## glassy LaAlO3, reaction La-O + CH3OH → La-OCH3 + H-O of one molecule with one La-O bond, at one 2.37 Å bond picked for a low product, with the attacked La bonded to 6 O, and the leaving O to 4 La at angles of 96°, 115° and 138° to the bond, in the product
r2SCAN+rVV10 results
remark: a learned potential made the glass; other bonds change too; the molecule splits at another bond first; the attacked bond doesn't fully break
distance of the departing oxygen atom from the attacked lanthanum atom: 2.59 Å
d(La–O) between the attacked atom and the O from the molecule: 2.98 Å
distance between the O of the molecule and the transferred H: 4.22 Å
distance between the leaving O and the transferred H: 0.98 Å